Calculated properties

1. HfZrCoNi (1 1 0) [Amm2, no. 38], 6.3 Å slab: r2SCAN meta-GGA surface energy 1.97 J/m²
2. Chevrel-phase Mo$_{3}$Se$_{4}$: HSE06 hybrid DFT calculated widest gap near the Fermi level 1.496 eV, calculated gap between filled and empty levels 0.142 eV; vs observed: band gap 0 eV (Chevrel phase, a metal, no gap)
3. Sc8C2O [C2/m], neutral C interstitial, 33-atom cell: r2SCAN meta-GGA density of states within about 0.4 eV of the Fermi level 0.848 states/eV per atom
4. Hg$_{2}$ZnSTe$_{2}$ (1 0 0) [I$\bar{4}$m2, no. 119], 4.3 Å slab: mBEEF electron affinity 4.27 eV
5. ZrAg$_{2}$ [I4/mmm, no. 139], point defect Ta$_{\mathrm{Zr}}$, 1-in-9 replacement: DFT (PBEsol) density of states within about 0.4 eV of the Fermi level 0.542 states/eV per atom
6. Ga5N3As2 [C2]: HSE06 hybrid DFT calculated band gap 1.50 eV
7. WNiSi [Pnma, no. 62]: r2SCAN meta-GGA density of states within about 0.4 eV of the Fermi level 0.469 states/eV per atom
8. K$_{2}$CrOF$_{5}$ [Cmcm, no. 63], point defect S$_{\mathrm{F}}$ (site 2 of 3), x_S = 5%: r2SCAN meta-GGA lattice constant a 9.010 Å, lattice constant b 7.878 Å, lattice constant c 8.023 Å, mean distance from the doped site to its nearest neighbour 1.549 Å, change in volume per atom 5.245 %